## SbAsS2I2 [Pmc21], 4 + 4 superlattice
PBE+D3(BJ) results
mean nearest-neighbour (NN) distance of arsenic for a coordination number of 3: 2.471 angstrom

## MoSe$_2$Te$_2$W [P3m1], SL with (m, n) = (2, 2)
DFT (LDA) results
volume per atom: 22 Å3/atom

## GaSe (gallium(II) selenide), 2D form
DFT (LDA) results
ΔE$_f$: -0.5 eV atom⁻¹

## HfSe2, sheet
revTPSS results
theoretical minimum direct band gap: 1.522 eV

## HfN$_2$Zr [P$\bar{6}$m2]
DFT-PBE results
a: 3.174 angstrom
lattice parameter c: 5.473 angstrom
ρ$_{calc}$: 10.35 g/cm^3
average nearest-neighbor distance: 2.281 angstrom
mean nearest-neighbour (NN) distance of nitrogen for a coordination number of 6: 2.287 angstrom

## AlAsHf$_2$Te$_2$ [P$\bar{4}$m2]
DFT-PBE results
ΔE$_f$: -0.7 eV atom⁻¹

## CrPCl, sheet, two layers, turned 180°, P over P
r2SCAN+rVV10 results
net magnetization: 0.7 μB per atom

## 1T-nickel ditelluride [P$\bar{3}$m1]
AM05 results
DOS near E$_F$ (about ±0.4 eV): 0.556 states/eV per atom

## GeSb$_2$Te$_4$ (GST-124), 2D form, bilayer, 180° twist, Te on top of Te
DFT (LDA) results
remark: doubtful
conduction band minimum below the vacuum level: 4.2 eV

## GaS, sheet, two layers, parallel, S over S
PET-MAD-S 1.6+D3(BJ) (machine-learned potential) results
adhesion energy between the two layers: 0.173 J m-2

## Ga$_2$InN$_3$ [P3m1]
DFT-PBE results
volume per atom: 13 Å3/atom

## SSeW, 2D form
DFT-HSE06 results
remark: doubtful
IP: 6.2 eV